When RuSi [Pm-3m] (in shear on (110) along [1-11], other stresses relaxed) is calculated with RPBE (remark: past the first instability in r2SCAN), the true (Cauchy) shear stress when sheared by 14% is 14.6 GPa, the true (Cauchy) shear stress when sheared by 17.5% is 16.0 GPa, the true (Cauchy) shear stress when sheared by 21% is 16.2 GPa, the true (Cauchy) shear stress when sheared by 22.8% is 15.9 GPa and the true (Cauchy) shear stress when sheared by 24.5% is 15.5 GPa. When AlN (aluminum nitride) [F-43m, No. 216] (fully relaxed (111)[1-10] shear deformation) is calculated with r²SCAN, the true (Cauchy) shear stress when sheared by 35% is 13.6 GPa. We ran PBEsol on an ordered alloy with Sn substituting for 1 of 8 In atoms in InP (indium(III) phosphide) [F-43m, No. 216] (charge-neutral In7SnP8 cell with F-43m symmetry, sheared on the (111) plane in the [11-2] direction, remaining stresses relaxed to zero) and found that its true (Cauchy) shear stress when sheared by 1.4% is 0.24 GPa, its true (Cauchy) shear stress when sheared by 3.5% is 0.55 GPa, its true (Cauchy) shear stress when sheared by 7% is 0.97 GPa, its true (Cauchy) shear stress when sheared by 10.5% is 1.33 GPa, its true (Cauchy) shear stress when sheared by 14% is 1.63 GPa and its true (Cauchy) shear stress when sheared by 17.5% is 1.94 GPa. When CoSi2 (cobalt disilicide) [Fm-3m, No. 225] (fluorite phase, (111)[1-10] shear deformation with the remaining strain components free to relax) is calculated with r²SCAN, the true (Cauchy) shear stress when sheared by 1.4% is 0.86 GPa, the true (Cauchy) shear stress when sheared by 3.5% is 2.16 GPa, the true (Cauchy) shear stress when sheared by 7% is 4.23 GPa and the true (Cauchy) shear stress when sheared by 10.5% is 5.93 GPa. When C (carbon) [P63/mmc, No. 194] (graphite-type, shear plane (10-10), shear direction [-12-10], all other σij = 0) is calculated with rev-vdW-DF2 (remark: past the first instability in r2SCAN+rVV10), the true (Cauchy) shear stress when sheared by 1.4% is 6.06 GPa, the true (Cauchy) shear stress when sheared by 3.5% is 15.1 GPa, the true (Cauchy) shear stress when sheared by 7% is 30.1 GPa, the true (Cauchy) shear stress when sheared by 10.5% is 44.7 GPa, the true (Cauchy) shear stress when sheared by 14% is 58.8 GPa and the true (Cauchy) shear stress when sheared by 17.5% is 71.9 GPa. When Mo3Al [Pm-3n, No. 223] (Cr3Si-type phase, under pure shear stress on (011) along [100]) is calculated with r²SCAN, the true (Cauchy) shear stress when sheared by 1.4% is 1.57 GPa, the true (Cauchy) shear stress when sheared by 3.5% is 3.90 GPa, the true (Cauchy) shear stress when sheared by 7% is 7.71 GPa, the true (Cauchy) shear stress when sheared by 10.5% is 11.4 GPa, the true (Cauchy) shear stress when sheared by 14% is 14.8 GPa and the true (Cauchy) shear stress when sheared by 17.5% is 17.8 GPa.